Simulation summary

We ran rev-vdW-DF2 on Ru(CH2CHCHCH2)(PhEt) adsorbed on Ru(10-11) (PhEt: ethylbenzene) (remark: this method missed its lab check) and found that its surface binding energy of the adsorbate, Eb (negative if bound) is -5.04 eV and its formation energy w.r.t. Ru(s) + CH4(g) + H2(g) is 8.04 eV.
When a free-standing (112) nanofilm (thickness 0.66 nm) of NbP (I4_1md) (asymmetric slab of 6 atomic layers, Nb-terminated top surface, T = 300 K, transport along [1-10]) is calculated with RPBE on rescaled r²SCAN geometries (remark: not checked against measurements; functionals differ widely on its moments), the G_ball/W (ΔEF = -0.2 eV) is 2.23 G₀/nm, the G_ball/W (ΔEF = -0.1 eV) is 3.70 G₀/nm, the G_ball/W (ΔEF = +0.1 eV) is 3.89 G₀/nm and the G_ball/W (ΔEF = +0.2 eV) is 3.15 G₀/nm.